When the aqueous reaction with reactants H2O and Si(OH)3(SiH3) and products Si(OH)4 and SiH4 (in pure water, 1 M undissociated molecules, continuum solvation only) is calculated with PBE0-D3(BJ)/SMD//B3LYP-D4 (remark: checked against only a few measurements), the reaction Gibbs energy Δ_rG at 25 °C is -109.9 kJ/mol.

We ran ωB97M-V/C-PCM//B3LYP-D4 on the aqueous reaction with reactants H2O and SiF2(OH)2 and products HF and SiF(OH)3 (in pure water, 1 M undissociated molecules, continuum solvation only) (remark: checked against only a few measurements) and found that its reaction Gibbs energy Δ_rG at 25 °C is 26.2 kJ/mol.

When the aqueous reaction H2O2 + Si(OH)3(SnH3) → H2O + Si(OH)3(OSnH3) (undissociated molecules at 1 mol/L in pure water, no explicit solvent) is calculated with PBE0-D3(BJ)/SMD//B3LYP-D4 (remark: checked against only a few measurements), the reaction Gibbs energy Δ_rG at 25 °C is -447.5 kJ/mol.

When the aqueous reaction with reactants CH3C(O)OOH and GeH2(OH)(GeH3) and products CH3COOH and GeH2(OH)(OGeH3) (in pure water, 1 M undissociated molecules, continuum solvation only) is calculated with PBE0-D3(BJ)/SMD//B3LYP-D4 (remark: checked against only a few measurements), the reaction Gibbs energy Δ_rG at 25 °C is -355.2 kJ/mol.

When the aqueous reaction H2O + SiF3(OGe(OH)3) → SiF3(OH) + Ge(OH)4 (undissociated molecules at 1 mol/L in pure water, no explicit solvent) is calculated with r²SCAN-D4/SMD//B3LYP-D4 (remark: checked against only a few measurements), the reaction Gibbs energy Δ_rG at 25 °C is -5.0 kJ/mol.

We ran LC-ωPBE-D3(BJ)/SMD//B3LYP-D4 on the aqueous reaction HF + Si(OH)3(OB(OH)2) → BF(OH)2 + Si(OH)4 (undissociated molecules at 1 mol/L in pure water, no explicit solvent) (remark: ωB97M-V favors borates' fluorination far too much, to judge by measurements; the continuum hydrates HF too weakly) and found that its reaction Gibbs energy Δ_rG at 25 °C is -23.5 kJ/mol.

When the aqueous reaction H2O + [Si(OH)(BH3)(SiH3)2]⁻ → [Si(OH)2(BH3)(SiH3)]⁻ + SiH4 (undissociated molecules at 1 mol/L in pure water, no explicit solvent) is calculated with ωB97M-V/SMD//B3LYP-D4 (remark: checked against only a few measurements), the reaction Gibbs energy Δ_rG at 25 °C is -102.6 kJ/mol and the electronic reaction energy is -87.0 kJ/mol.

When the aqueous reaction H3PO4 + Ge(OH)3(OSiH3) → P(O)(OH)2(OGe(OH)3) + SiH3(OH) (undissociated molecules at 1 mol/L in pure water, no explicit solvent) is calculated with r²SCAN-D4/SMD//B3LYP-D4 (remark: checked against only a few measurements), the reaction Gibbs energy Δ_rG at 25 °C is 6.7 kJ/mol.

When the conversion of H2SO4 and Si(OH)3(OSiF3) to SiF3(OS(O)2(OH)) and Si(OH)4 in aqueous medium (in pure water, 1 M undissociated molecules, continuum solvation only) is calculated with PBE0-D3(BJ)/SMD//B3LYP-D4 (remark: checked against only a few measurements), the reaction Gibbs energy Δ_rG at 25 °C is 49.6 kJ/mol.

We ran ωB97M-V/SMD//B3LYP-D4 on the reaction H2O + Sc(OH)2(OScF2(H2O))(H2O) → ScF2(OH)(H2O) + Sc(OH)3(H2O) in water (in pure water, 1 M undissociated molecules, continuum solvation only) (remark: checked against only a few measurements) and found that its reaction Gibbs energy Δ_rG at 25 °C is 32.9 kJ/mol and its electronic reaction energy is 66.5 kJ/mol.

When the reaction H2O + [BF3(OH)]⁻ = HF + [BF2(OH)2]⁻ (aqueous, as written) (in pure water, 1 M undissociated molecules, continuum solvation only) is calculated with PBE0-D3(BJ)/SMD//B3LYP-D4 (remark: ωB97M-V favors borates' fluorination far too much, to judge by measurements; the continuum hydrates HF too weakly), the reaction Gibbs energy Δ_rG at 25 °C is 51.0 kJ/mol.

When the aqueous reaction H2O + SnH3(GeH3) → GeH3(OH) + SnH4 (undissociated molecules at 1 mol/L in pure water, no explicit solvent) is calculated with ωB97M-V/SMD//B3LYP-D4 (remark: checked against only a few measurements), the reaction Gibbs energy Δ_rG at 25 °C is 16.8 kJ/mol and the electronic reaction energy is 35.1 kJ/mol.

We ran r²SCAN-D4/SMD//B3LYP-D4 on the aqueous reaction with reactants H2O2 and InCl2(SbH2)(H2O) and products H2O and InCl2(OSbH2)(H2O) (in pure water, 1 M undissociated molecules, continuum solvation only) (remark: checked against only a few measurements) and found that its reaction Gibbs energy Δ_rG at 25 °C is -270.6 kJ/mol.

We ran PBE0-D3(BJ)/SMD//B3LYP-D4 on the aqueous reaction H2O + GeH(OH)(GeH3)2 → H2 + Ge(OH)2(GeH3)2 (undissociated molecules at 1 mol/L in pure water, no explicit solvent) (remark: checked against only a few measurements) and found that its reaction Gibbs energy Δ_rG at 25 °C is -11.7 kJ/mol.

We ran DLPNO-CCSD(T)/CBS//B3LYP-D4 plus ωB97M-V/SMD solvation on the aqueous reaction with reactants H2O2 and GeH(OH)(GeH3)2 and products H2O and GeH(OH)(GeH3)(OGeH3) (in pure water, 1 M undissociated molecules, continuum solvation only) (remark: checked against only a few measurements) and found that its reaction Gibbs energy Δ_rG at 25 °C is -373.7 kJ/mol.

When the reaction HCl + Hf(OH)3(NHHf(OH)3) → Hf(OH)3(NH2) + HfCl(OH)3 in aqueous solution (in pure water, 1 M undissociated molecules, continuum solvation only) is calculated with DLPNO-CCSD(T)/CBS//B3LYP-D4 plus ωB97M-V/SMD solvation (remark: checked against only a few measurements), the reaction Gibbs energy Δ_rG at 25 °C is -108.1 kJ/mol.